bare rutile TiO2(110), reaction Ti(tfac)3* + Htfac(g) → Ti(tfac)4* + H* (on O) (tfac = trifluoroacetylacetonate) at a top Ti atom (originally bonded to 5 O), 1.15 nm² cell
functional: HSE06-D3(BJ)//r2SCAN+rVV10
remark: not checked against measurements; a state may be metastable; crowded by its periodic images; sensitive to the slab's thickness
energy of reaction for ligand uptake: -0.72 eV

unmodified ZrN (100) surface, ordered monolayer of the thiol C4H10S (R-SH → RS* + ½ H2, R = butyl), 4.77 molecules/nm², 1 per cell
functional: r2SCAN+rVV10 on rev-vdW-DF2 geometries
remark: this kind of calculation missed its lab check; such changes were mostly too negative
work function shift relative to the uncoated surface: 1.05 eV

In-Ga-Zn oxide (amorphous, 1:3:2 metal atomic ratio), Ga atom (bonded to 4 O; 3.13 Å from the defect) at interstitial H (charge +1; as a hydroxyl; nearest metals Zn at 2.3 Å, Ga at 2.3 Å, Zn at 2.8 Å, Ga at 2.9 Å and Ga at 3.0 Å)
functional: LAK on r2SCAN geometries
remark: such values missed their lab check; a learned potential made the glass; includes a lasting rearrangement of the glass
⁷¹Ga quadrupolar coupling constant C_Q: 24.9 MHz

amorphous indium gallium oxide with an atomic In:Ga ratio of 2:1, O atom (neighbours Ga at 1.97 Å (which has 6 O), In at 2.06 Å (5 O), In at 2.22 Å (6 O), Ga at 2.30 Å (5 O); 2.05 Å from the defect) at an O vacancy (charge +2; the missing O was bonded to 2 In and 1 Ga; nearest metals In at 2.2 Å, In at 2.2 Å, Ga at 2.9 Å, In at 3.1 Å and Ga at 3.2 Å)
functional: LAK ΔSCF on r2SCAN geometries
remark: not checked against measurements; a learned potential made the glass; without the cell's charged background, about 0.2 eV higher per unit of positive charge
O 1s XPS binding energy shift vs. the mean over O atoms in the defect-free film: -0.05 eV

single In interstitial in densified amorphous SiO2, charge state q = 0, lowest-energy site per supercell, averaged over supercells
functional: DFT (r2SCAN)
remark: not checked against measurements; the glass is a bond-switching model
solution energy referenced to bulk In: 2.48 eV
solution energy relative to a free In atom: 0.08 eV

antipolar orthorhombic (Pbca) ZrO2, clamped to the polar phase's (101) plane at +3% biaxial strain, in its own lowest orientation
functional: DFT (r2SCAN)
remark: not checked against measurements
energy above the polar Pca2_1 film: 2.7 meV per formula unit

m-HfO2, S-H pair (S_O–H_i), charge 0, spin 1/2, on the O site with 3 Hf at a mean 2.08 Å, about C1 symmetry, nucleus: Hf with 1 H at 1.98 Å, 6 O at 2.05 to 2.39 Å and 1 S at 2.39 Å, 1.98 Å from the atom with the most spin
functional: DD-PBE0 on HSE06 geometries
remark: this charge is never the stable one
Voronoi spin population of the atom: 0.106 electrons

pristine (100) facet of MgO, one impact of a neutral 15 eV Ar atom, incident along the normal, on a line that passes 1.09 Å from O at the top and 1.11 Å from Mg at the top, slab at 0 K, at the moment of the greatest force on the projectile
functional: r2SCAN molecular dynamics
remark: the total energy wasn't well conserved; one trajectory, not a mean
kinetic energy of the projectile: 4.49 eV